Compound  Theory  Remark  Result
WBr₅ + GeH₂ → W(GeH₂Br)Br₄ (insertion, gas phase)  ωB97X-D3(BJ)  the bond is only partly broken in the product  net atomic charge of W in the product from Hirshfeld population analysis 0.26 e; net atomic charge of Ge in the product from Hirshfeld population analysis 0.23 e
gas-phase oxidative addition WCp2 + HI → WHCp2I  ωB97X-D3(BJ)  -  net atomic charge of W in the product from Hirshfeld population analysis 0.23 e
gas-phase addition reaction of WOCl₄ with HF giving W(OH)Cl₄F  ωB97X-D3(BJ)  -  net atomic charge of W in the product from Hirshfeld population analysis 0.69 e